Computed values

When the Cd_Bi defect (site 2 of 2) in LaScBi₂O₆ in R3, rhombohedral (sublattice concentration 1/6) is calculated with r2SCAN, the computed largest gap near EF is 2.303 eV and the computed energy of the lowest unoccupied state relative to the highest occupied state is 0.297 eV.
When a neutral Al vacancy (site 2 of 4) in In3GaAl4N8 in P3m1 (48-atom cell, from the pure elements) is calculated with PET-OMat-S (machine-learned potential), the formation energy is 8.07 eV.
We ran PET-OMat-S (machine-learned potential) on CrIn₂Se₄ in Imma, orthorhombic and found that its volume per atom is 26.1 Å3/atom.
When a (010)-oriented surface of YPdGa₂ in Cmcm, orthorhombic (5.0 Å thick layer) is calculated with PBEsol, the DOS near EF (about ±0.2 eV) is 0.735 states/eV per atom.
When a neutral Cd vacancy (site 3 of 8) in Cd8S4SeTe3 in P1 (32-atom cell) is calculated with LDA, the maximum atom-resolved spin moment is 0.001 Bohr magnetons.
We ran r2SCAN on the Cu_Nb defect in C15 NbCr₂ in Fd3̄m, cubic (sublattice concentration 1/8) and found that its unit-cell edge length a is 6.873 Å, its average distance from the dopant site to its 16 nearest neighbors is 2.843 Å and its per-atom volume change ΔV/V0 is -1.756 %.
When the (010) surface of Zr3MoRu2Si3 in Amm2 (11.8 Å film) is calculated with PBEsol, the vacuum work function is 4.00 eV.
When the Pd_Mg× defect in MgPtPdAg in Pmmm, orthorhombic (calculated in a cell of 32 atoms) is calculated with HISS, the DOS near EF (about ±0.4 eV) is 0.288 states/eV per atom.